Computed values

- amorphous In-Ga oxide (In:Ga = 1:2), O atom (bonded to 2 In and 2 Ga at 1.92 to 2.40 Å), defect-free, quenched sample 2: r2SCAN with semicore states (remark: such values missed their lab check; a learned potential made the glass) ¹⁷O C_Q 1.77 MHz
- In-Ga-Zn oxide (amorphous, 1:3:2 metal atomic ratio), O atom (bonded to 1 In, 1 Ga and 2 Zn at 1.94 to 2.19 Å) (the lower in coupling of 2 such), quenched structure 3, no defects: r2SCAN (remark: such values missed their lab check; a learned potential made the glass) ¹⁷O C_Q 1.45 MHz, quadrupolar asymmetry 0.78
- In-Ga-Zn oxide (amorphous, 1:4:1 metal atomic ratio), O atom (bonded to 1 In and 2 Ga; 3.22 Å from the defect) at interstitial H (charge +1; as a hydroxyl; nearest metals Ga at 2.4 Å, Ga at 2.5 Å, Ga at 2.6 Å, Ga at 2.6 Å and In at 2.7 Å): HSE06 on r2SCAN geometries (remark: such values missed their lab check; a learned potential made the glass) ¹⁷O C_Q 5.56 MHz
- amorphous InGaZnO4 (a-InGaZnO4), O atom (bonded to 1 In, 2 Ga and 1 Zn; 3.26 Å from the defect) at an O vacancy holding one H (charge +1; as H on metal; the missing O was bonded to 1 In, 1 Ga and 1 Zn; nearest metals Ga at 2.0 Å, In at 2.3 Å, Zn at 2.5 Å, Ga at 2.8 Å and Ga at 3.2 Å): r2SCAN (remark: such values missed their lab check; a learned potential made the glass; the sign means little, as η is near 1) ¹⁷O C_Q -1.33 MHz, quadrupolar asymmetry 0.95
- amorphous Ga2O3, O atom (bonded to 4 Ga at 1.86 to 2.23 Å), defect-free, quenched sample 1: r2SCAN with semicore states (remark: such values missed their lab check; a learned potential made the glass) ¹⁷O C_Q 4.79 MHz
- In-Ga-Zn oxide (amorphous, 4:2:3 metal atomic ratio), O atom (bonded to 1 In and 1 Ga; to 2 In and 1 Ga without the defect; 2.72 Å from the defect) at interstitial H (charge -1; as H on metal; nearest metals In at 1.7 Å, In at 2.1 Å, Zn at 2.9 Å, Ga at 3.0 Å and In at 3.1 Å): LAK on r2SCAN geometries (remark: such values missed their lab check; a learned potential made the glass; usually not the lowest form at this charge) ¹⁷O C_Q 3.95 MHz
- amorphous In-Ga-Zn oxide (In:Ga:Zn = 2:1:1), O atom (bonded to 2 In, 1 Ga and 1 Zn; 3.39 Å from the defect) at interstitial H (charge -1; as H on metal; nearest metals Zn at 1.6 Å, In at 1.8 Å, In at 3.2 Å, In at 3.4 Å and Ga at 3.5 Å): HSE06 on r2SCAN geometries (remark: such values missed their lab check; a learned potential made the glass; usually not the lowest form at this charge; includes a lasting rearrangement of the glass) ¹⁷O C_Q -2.78 MHz
- In-Ga-Zn oxide (amorphous, 5:1:6 metal atomic ratio), O atom (bonded to 2 In and 2 Zn at 1.89 to 2.57 Å), quenched structure 4, no defects: r2SCAN with semicore states (remark: such values missed their lab check; a learned potential made the glass) ¹⁷O C_Q -2.30 MHz